## Rb₂SeCl₄IBr (I4mm)
r2SCAN results
crystallographic density D_x: 3.453 g/cm³
mean nearest-neighbour (NN) spacing: 2.760 Å
lattice constant a: 7.488 Å
lattice parameter c: 10.27 Å
mean nearest-neighbour (NN) separation for bromine: 2.625 Å
mean nearest-neighbour (NN) separation for iodine: 2.761 Å